Computed values

HSE06 hybrid DFT run on wurtzite GaN (space group P63mc), Mn on Ga's site next to interstitial N, charge 0, spin 5/2, about C1 symmetry, nucleus: Mn with 5 N at 1.89 to 2.07 Å, part of the defect and with the most spin (remark: transition-metal guests' couplings missed their lab check; a state with opposed spins is lower; not HSE06's ground state; the orbital term is left out, and may be large) finished: isotropic ⁵⁵Mn hyperfine coupling a = -89.1 MHz, axial ⁵⁵Mn hyperfine coupling b (A∥ = a + 2b) = -17.7 MHz
CCSD(T) with a fixed core hole on r²SCAN+rVV10 geometries run on gaseous 1,2,4-triazole, C atom (bonded to H and 2 N; C-N 1.32 to 1.36 Å), isolated molecule finished: core-level C 1s binding-energy shift (relative to C bonded to 4 H in gaseous CH4) = 1.33 eV
r2SCAN meta-GGA run on a-In–Ga–Zn–O with cation ratio In:Ga:Zn = 1:3:6, O atom (bonded to 1 In, 1 Ga and 1 Zn; 1.65 Å from the defect) at interstitial H (charge -1; as a hydroxyl; nearest metals Zn at 2.4 Å, In at 2.6 Å, Ga at 2.6 Å, Ga at 2.6 Å and Zn at 2.7 Å) (remark: not checked against measurements; a learned potential made the glass; metals trap two of the electrons, and in HSE06 such forms are almost never as stable as charge +1; without the cell's charged background, about 0.2 eV higher per unit of positive charge; with the core hole its sign may differ) finished: initial-state O 1s binding-energy shift (relative to its element's mean in the defect-free film) = 0.09 eV, initial-state O 1s binding-energy shift (relative to the same atom without the defect) = 0.17 eV
harmonic transition-state theory on RPBE//rev-vdW-DF2 run on reaction Rh(hfac)(CO)2* → Rh(hfac)(CO)* + CO* on Rh(111) precovered with 5.7 CO per nm², 1.57 nm² cell, hfac: hexafluoroacetylacetonate (remark: may be too fast, as any rise to the separated fragments isn't counted) finished: log10 of the reaction probability per collision from the gas (300 °C, if the layer doesn't block it) = -20.8
B3LYP-D4/C-PCM with 12 explicit outer waters run on [Ti(C2H3O2)2(OH)3]⁻ in aqueous solution, octahedral, singlet, ligand bound by 3 carboxyl O; ligand, in any protonation state: acetate finished: mean bond length from Ti to the ligand's carboxyl O = 2.191 Å, mean bond length from Ti to hydroxide = 1.828 Å, number of hydrogen bonds donated to the outer waters = 2, number of hydrogen bonds accepted from the outer waters = 8
HISS run on diamond cubic Si (space group Fd-3m), S(Si)-Ge(Si) associate, net spin 1 μB at charge +1 and 0 μB at charge 0 (remark: such values missed their lab check) finished: emission width at 0 K (electron capture at charge +1) = 0.06 eV, emission width at 0 K (hole capture at charge 0) = 0.07 eV
r2SCAN meta-GGA run on a-In–Ga–Zn–O with cation ratio In:Ga:Zn = 1:2:1, O atom (bonded to 1 In, 1 Ga and 1 Zn; 2.66 Å from the defect) at interstitial H (charge -1; as H on metal; nearest metals In at 1.7 Å, Ga at 2.5 Å, Ga at 3.1 Å, Ga at 3.1 Å and In at 3.2 Å) (remark: not checked against measurements; a learned potential made the glass; usually not the lowest form at this charge; without the cell's charged background, about 0.2 eV higher per unit of positive charge; with the core hole its sign may differ) finished: initial-state O 1s binding-energy shift (relative to its element's mean in the defect-free film) = -0.48 eV, initial-state O 1s binding-energy shift (relative to the same atom without the defect) = -0.12 eV
r2SCAN meta-GGA run on antipolar Pbca phase of HfO2 with Sc substituted on 6.25% of the cation sites and 1.56% of the O sites vacant for charge compensation, clamped to the polar phase's (111) plane at -1% biaxial strain, in its own lowest orientation, one quasi-random Hf30Sc2O63 cell (remark: not checked against measurements) finished: energy relative to the polar Pca21 film = -16.6 meV per formula unit
dielectric-dependent range-separated hybrid r²SCAN run on NO incorporated substitutionally on the selenium sublattice of a free-standing InSe monolayer finished: highest stable charge = 1 e, lowest stable charge = -1 e
r²SCAN on r²SCAN+rVV10 geometries run on bare Cu(111) slab, Cl atom (in BCl2; bonded to B, and to Cu of the surface) of the adsorbed product of the step BCl3 → BCl2* + Cl*, coverage 1.14 per nm² (remark: the product may have lower forms) finished: Bader charge of Cl (ground state) = -0.69 e, Bader charge of Cl (with the core hole, counting its charge) = -0.07 e, adsorbate's gain of Bader electrons with the core hole (which overstates the charge transfer) = 0.71
r²SCAN molecular dynamics run on cubic AlAs (space group F-43m), Al primary knock-on atom (PKA), bonded to 4 As, 144-atom cell at 0 K, kicked about 3° off [100], 53° from pointing at a bonded neighbour, on a line that passes 1.8 Å from the As atom 4.3 Å ahead, one trajectory after a recoil of 24.8 eV finished: time of the highest potential energy = 87.4 fs, distance of the struck atom from its site (at the highest potential energy) = 4.71 Å, closest Al-Al approach in the cell = 1.72 Å, closest Al-As approach in the cell = 1.92 Å, closest As-As approach in the cell = 3.03 Å
r2SCAN meta-GGA run on a C dangling bond (backed by three Si) near the interface of SiO2 on the polar faces of 4H-SiC (model 3), 0.8 Å into the 4H-SiC from interface 2, the C face, (000-1), of 4H-SiC against SiO2, total charge +1, reaction: C-H + H in a bond of the channel → bare C + H2 (remark: one path at one site in one model; the bonds that change differ from those named; the climb out of an intermediate well exceeds this barrier; more than one step, with one saddle converged; a lower spin state wasn't relaxed; the same calculation in HSE06 missed its lab check) finished: reverse barrier = 0.47 eV
harmonic transition-state theory on r²SCAN+rVV10//rev-vdW-DF2 run on elementary step RuCl2(CO)3* → RuCl(CO)3* + Cl* on CH3-covered Ru(0001) with 3.9 preadsorbed CH3 per nm², 1.02 nm² cell (remark: the same calculation in rev-vdW-DF2 missed its lab check on clean surfaces' barriers; may be too fast, as any rise to the separated fragments isn't counted) finished: log10 of the reaction probability per collision from the gas (300 °C, if the layer doesn't block it) = 0.0
rev-vdW-DF2 run on transition state for inward diffusion of F at TiSi(210) with mixed Si/Ti termination, axes b < c < a, the most weakly bound atom of an adsorbed layer of 5.1 F atoms/nm² (5 per cell), with the others left on the surface, between its most stable site on the surface and that up to 2.15 Å deep finished: largest displacement of a host atom (in the cell, from all its F atoms together) = 0.78 Å, strain energy of the host lattice (in the cell, from all its F atoms together) = 3.58 eV
rev-vdW-DF2 run on bare W(110), band of the W-C stretch of CH bonded to two C and W (mixed with the skeletal bend at CH bonded to two C and two W; skeletal bend at CH bonded to two C and W; the lower in wavenumber of 2 such; one mode per cell) at the reacting site after the step aniline → NHPh* + H* (aniline dissociates at a bond to H), 1.1 nm² cell (remark: such values missed their lab check in r2SCAN+rVV10; the product may have lower forms) finished: harmonic wavenumber = 464 cm-1
r²SCAN+rVV10 run on amorphous SiO2 slab bearing 4.1 OH per square nanometer of surface, band of the Si-O stretch of O bonded to Ru and Si (mixed with the Si-O stretch of OH bonded to Si; one mode per cell) at the reacting site before the step O-H* + O-Ru(EtCp)* → (O)2Ru* + EtCpH (earlier: Ru(EtCp)(dmpd) binds at O-H and loses dmpd as Hdmpd; dmpd = 2,4-dimethylpentadienyl), 1.5 nm² cell (remark: not checked against measurements; one small patch, and a learned potential made the glass) finished: infrared intensity (per cell, field normal to the surface) = 5.7 km/mol
r2SCAN meta-GGA run on 2H-WSe2 (space group P63/mmc), N on Se's site next to a vacancy of Se, 2H polytype, at the measured lattice, charge 0, C1 but nearly C3v symmetry, local vibrational mode: the highest of 3, mainly a stretch of W-N finished: isotope shift of the harmonic wavenumber (¹⁵N in place of ¹⁴N at the defect's N) = -22.8 cm-1
ωB97M-V//ωB97X-D3(BJ) run on gas-phase dissociation MnCp(CO)2(N2)⁻ (in loosely held pieces) → Mn(CO)2(N2) + Cp⁻ (remark: not checked against measurements; the double hybrid and the other functionals disagree) finished: dissociation energy at 0 K = 2.96 eV
HSE06 on r²SCAN+rVV10 geometries run on wurtzite AlN with Ca on 16.7% of the cation sites and Ti on 16.7% of the cation sites, (0001) film at -3% biaxial strain, one quasi-random Al32Ca8Ti8N48 cell, uniform polarization reversal through the layered hexagonal structure (remark: not checked against measurements) finished: switching barrier = 551.8 meV per formula unit
optB88-vdW on rev-vdW-DF2 geometries run on adsorbate-free Ir(111) surface, ordered monolayer of the amine C10H6F17N (R-NH2 → RNH2*, R = 1H,1H,2H,2H-perfluorodecyl) (remark: this kind of calculation missed its lab check) finished: packing density with the lowest energy per molecule (out of 2.24, 2.62 and 3.14) = 2.62 molecules/nm²
r²SCAN+rVV10 run on bare β-Si3N4(0001), reaction SiH(NMe2)3 → SiH(NMe2)2* + NMe2* (dissociative adsorption), 1.50 nm² cell finished: change in the cell's outward dipole (with the products adsorbed, from the surface before the step) = 1.31 e Å
ωB97M-V//r²SCAN+rVV10 run on O3 adsorbed on Ge(100)-(2×1), with one SH and one H on each dimer, and every SH on the same side of the row, coverage 0.78 per nm², intact (remark: not checked against measurements; at best metastable, as a reacted form is lower in r2SCAN+rVV10; a bond of the surface opens) finished: adsorption energy (negative if bound) = -1.26 eV
HSE06 on r²SCAN+rVV10 geometries run on BeO, layered hexagonal, buckling suppressed by constraint, Mg dopant on 25% of cation sites, stress-free, one quasi-random Be36Mg12O48 cell (remark: not checked against measurements) finished: energy relative to the wurtzite phase = 228.4 meV per formula unit
r²SCAN with a full core hole run on a-In–Ga–Zn–O with cation ratio In:Ga:Zn = 2:2:1, O atom (neighbours Ga at 1.86 Å (which has 4 O), Ga at 1.90 Å (5 O), In at 2.14 Å (6 O)), defect-free, quenched sample 6, 1 eV broadening, energy scale calibrated to ZnO's measured peak (remark: not checked against measurements; a learned potential made the glass) finished: peak cross-section of the O K-edge absorption (1st of 3 peaks) = 1.12 Mb, peak cross-section of the O K-edge absorption (2nd of 3 peaks) = 0.84 Mb, peak cross-section of the O K-edge absorption (3rd of 3 peaks) = 0.40 Mb
G0W0@ωB97X-D3(BJ)//ωB97X-D3(BJ) run on gaseous BMe2Br, name: bromodimethylborane finished: binding energy of occupied level 1 (counted from the highest, with levels of like energy grouped) = 10.3 eV, binding energy of occupied level 2 (counted from the highest, with levels of like energy grouped) = 11.0 eV, binding energy of occupied level 3 (counted from the highest, with levels of like energy grouped) = 12.0 eV, binding energy of occupied level 4 (counted from the highest, with levels of like energy grouped) = 12.5 eV, binding energy of occupied level 5 (counted from the highest, with levels of like energy grouped) = 14.1 eV, binding energy of occupied level 6 (counted from the highest, with levels of like energy grouped) = 14.5 eV
DFT-LDA run on tetragonal (P42/nmc) Hf0.5Zr0.5O2 with Ti on 12.5% of the cation sites, clamped to the polar phase's (111) plane at -2% biaxial strain, in its own lowest orientation, one quasi-random Hf14Zr14Ti4O64 cell (remark: not checked against measurements; the tetragonal cell is distorted, and is tetragonal only on average) finished: calculated band gap (counting any defect levels) = 3.08 eV
HISS run on α-Al2O3 (space group R-3c), Ga on Al's site next to interstitial H, net spin 0 μB at charge +1 and 1 μB at charge 0, in a metastable form at charge +1 (remark: one charge is never the lowest (negative U); such values missed their lab check) finished: vertical photoionization energy (electron release from charge 0) = 7.50 eV, vertical emission energy if radiative (hole capture at charge 0) = 1.94 eV
r2SCAN meta-GGA run on non-crystalline In-Zn oxide of metal composition In:Zn = 1:5, Zn atom (bonded to 4 O; 3.20 Å from the defect) at two interstitial H from a split H2 (charge 0; as one H on metal and a hydroxyl; the metals nearest to either H are Zn at 1.6 Å, Zn at 2.4 Å, Zn at 2.5 Å, In at 2.6 Å and In at 2.7 Å) (remark: such values missed their lab check; a learned potential made the glass; includes a lasting rearrangement of the glass) finished: quadrupole coupling C_Q of ⁶⁷Zn = 27.4 MHz, field-gradient asymmetry η = 0.43
r2SCAN meta-GGA run on cubic ordered Mg0.25Zn0.75Se (space group P-43m), As(i), an ordered alloy (remark: the guest may have taken a host atom's site) finished: distance from the As atom to its nearest neighbour, Se (charge +3) = 2.41 Å
rev-vdW-DF2 run on Ti(CH3)Cl3 adsorbed on Al-terminated γ-TiAl(110) precovered with 17.5 Al per nm², 1.37 nm² cell (remark: this method missed its lab check on clean surfaces; it binds differently on the clean surface) finished: change in adsorption energy from the clean surface (positive if weaker) = 1.90 eV
CCSD(T)//ωB97X-D3(BJ) run on gas-phase dissociative ionization Ta(vinyl)Cl4 + e⁻ → TaCl4 + C2H3⁺ + 2 e⁻ (remark: not checked against measurements) finished: thermochemical threshold energy at 0 K = 11.36 eV
r2SCAN meta-GGA run on amorphous In-Ga-Zn oxide (In:Ga:Zn = 1:1:2), O atom (of a hydroxyl; neighbours Zn at 1.99 Å (which has 4 O), Zn at 2.14 Å (5 O), In at 2.26 Å (5 O); H at 0.989 Å; 0.99 Å from the defect) at interstitial H (charge -1; as a hydroxyl; nearest metals Zn at 2.5 Å, Zn at 2.6 Å, Zn at 2.6 Å, Zn at 2.6 Å and In at 2.7 Å) (remark: not checked against measurements; a learned potential made the glass; it may ionize in a larger cell; metals trap two of the electrons, and in HSE06 such forms are almost never as stable as charge +1; includes a lasting rearrangement of the glass; without the cell's charged background, about 0.2 eV higher per unit of positive charge; with the core hole its sign may differ) finished: initial-state O 1s binding-energy shift (relative to its element's mean in the defect-free film) = 0.02 eV, initial-state O 1s binding-energy shift (relative to the same atom without the defect) = 0.49 eV